Computed values

| formula | space group | system | method | remark | result |
|---|---|---|---|---|---|
| monoclinic HfO2 | P21/c | As on O's site, on the O site with 4 Hf neighbours at a mean 2.20 Å, net spin 1 μB at charge +4 and 0 μB at charge +3 | HISS | it has rearranged away from the named sites; one charge is never the lowest (negative U); an unsure charge correction; the host also self-traps holes; such values missed their lab check | E<sub>em</sub>^vert (h⁺ capture, initial q = +3) 1.00 eV; vertical valence-band-to-defect transition energy, initial charge +4 2.97 eV |
| beta-trisilicon tetranitride | - | complex of a N monovacancy and a Si antisite on the N site, on the N site with 3 Si neighbours at a mean 1.73 Å and the N site with 3 Si neighbours at a mean 1.74 Å, net spin 1 μB at charge +3 and 0 μB at charge +2 | HISS | the pair isn't bound at some charges; such values missed their lab check | classical (Franck-Condon) emission energy for radiative electron capture at charge +3 5.33 eV; vertical valence-band-to-defect transition energy, initial charge +3 1.29 eV |
| diamond cubic elemental silicon | - | complex of the N interstitial and a substitutional Sb dopant, net spin 0 μB at charge +2 and 1 μB at charge +1 | HSE06 hybrid DFT | such energies were too low in their lab check | classical (Franck-Condon) emission energy for radiative electron capture at charge +2 0.86 eV; vertical defect-to-conduction-band transition energy, initial charge +1 1.13 eV; vertical valence-band-to-defect transition energy, initial charge +2 0.28 eV |